According to r²SCAN+U, Ruddlesden–Popper Sr3V2O7 (I4/mmm) has a relative volume change on filling with lithium of 17.9 %, an average Li insertion potential vs. Li metal of 0.46 V, an E_hull of the Li-filled phase (that phase excluded from the hull) of 103 meV per atom, a number of Li atoms inserted per formula unit of 2 and an average binding energy of interstitial Li of 0.46 eV.